Calculated properties

rev-vdW-DF2 gives a neutral Te vacancy (site 2 of 3) in Mg2Cd3HgTe6 (space group P-4m2) (24-atom cell, from the pure elements) (remark: doubtful: it includes the strain energy of another functional's geometry) an E_form of 2.3 eV. r²SCAN+SOC gives a neutral Zn vacancy (3-fold site) in Sr3Pt4Zn4 (space group Immm) (33-atom cell, from the pure elements) (remark: doubtful: it includes the strain energy of another functional's geometry) an E_form of 1.4 eV. PET-MAD-S 1.6 (machine-learned potential) gives a neutral Na vacancy (VNa) (site 2 of 2) in Cd1 Cl6 Na2 Sn1 (space group #146) (40-atom cell, from the pure elements) an E_form of 3.7 eV. PBEsol predicts that a neutral Hf vacancy (site 2 of 3) in Hf6NbC7 (space group R-3m) (42-atom cell, from the pure elements) has an E_form of 9.6 eV. AM05 gives neutral interstitial N (N_i) in Ca3 Li4 N6 Si2 (space group #12) (30-atom cell, from the pure elements) (remark: doubtful: it includes the strain energy of another functional's geometry) an E_form of 2.1 eV. PET-OMat-S (machine-learned potential) predicts that a neutral Cu vacancy (VCu) in Cu3 K3 P2 (space group #166) (32-atom cell, from the pure elements) has an E_form of 0.8 eV. PBEsol gives a neutral Si-on-C antisite in RbLaSiC4N8 (space group I-4) (30-atom cell, from the pure elements) an E_form of 0.7 eV. mBEEF predicts that a neutral Al vacancy (VAl) (site 1 of 7) in Al7 As6 In1 P2 (space group #160) (48-atom cell, from the pure elements) (remark: doubtful: it includes the strain energy of another functional's geometry) has an E_form of 5.0 eV. r²SCAN predicts that neutral interstitial Sr (Sr_i) in Hf1 Ir1 O6 Sr2 (space group #12) (30-atom cell, from the pure elements) has an E_form of 2.2 eV. r²SCAN predicts that a neutral N interstitial defect (N_i) in Ca2 Ni3 Pt1 (space group #166) (24-atom cell, from the pure elements) has an E_form of -0.7 eV. rVV10 gives a neutral S vacancy (VS) (site 2 of 5) in S5 Se5 Ta2 W3 (space group #8) (30-atom cell, from the pure elements) an E_form of 3.3 eV. OFR2 predicts that a neutral O interstitial defect (O_i) in Br4 Rb1 S1 Ta1 (space group #5) (28-atom cell, from the pure elements) (remark: doubtful: it includes the strain energy of another functional's geometry) has an E_form of -1.2 eV. r²SCAN predicts that a neutral Zn vacancy (VZn) (site 3 of 4) in Mg4 S7 Se1 Zn4 (space group #6) (32-atom cell, from the pure elements) has an E_form of 4.6 eV. r²SCAN gives a neutral Pt vacancy (VPt) in Al1 Pt1 Sr2 (space group #160) (28-atom cell, from the pure elements) an E_form of 3.2 eV. HSE06 gives a neutral Ni vacancy (VNi) in Au1 In1 Ni4 (space group #216) (24-atom cell, from the pure elements) (remark: doubtful: it includes the strain energy of another functional's geometry) an E_form of -4.4 eV. rVV10 gives neutral interstitial Si (Si_i) in Ge1 Si7 Sn8 (space group #81) (32-atom cell, from the pure elements) (remark: doubtful: it includes the strain energy of another functional's geometry) an E_form of 2.8 eV. r²SCAN+SOC predicts that a neutral Zn antisite on the Ca site (ZnCa) (12-fold site) in Ag5 Ca2 Zn2 (space group #123) (36-atom cell, from the pure elements) (remark: doubtful: it includes the strain energy of another functional's geometry) has an E_form of 0.7 eV. LDA gives a neutral Pb vacancy (VPb) (next to 6 S) in Pb4 S3 Se1 (space group #166) (32-atom cell, from the pure elements) (remark: doubtful: it includes the strain energy of another functional's geometry) an E_form of 2.5 eV. rMS-RPBEl gives a neutral Ta vacancy in Ta2NbB6 (space group P-31m) (27-atom cell, from the pure elements) an E_form of 0.9 eV. PBEsol predicts that a neutral N vacancy (VN) (site 2 of 7) in As1 In8 N7 (space group #6) (32-atom cell, from the pure elements) has an E_form of 1.6 eV. r²SCAN gives a neutral Pd antisite on the As site (PdAs) (4-fold site) in As3 P1 Pd4 Sr2 (space group #115) (40-atom cell, from the pure elements) an E_form of 1.0 eV. r²SCAN+rVV10 gives a neutral Mn antisite on the Ge site (MnGe) (site 1 of 3) in Cu3 Ge4 La2 Mn1 (space group #115) (30-atom cell, from the pure elements) an E_form of 0.7 eV. rVV10 predicts that a neutral S vacancy (VS) (site 3 of 4) in Mo2 Nb1 S8 Ti1 (space group #44) (24-atom cell, from the pure elements) has an E_form of 3.3 eV. PET-OMat-S (machine-learned potential) predicts that a neutral I-on-Ge antisite in RbGeBr2I (space group P21/m) (30-atom cell, from the pure elements) has an E_form of 1.3 eV.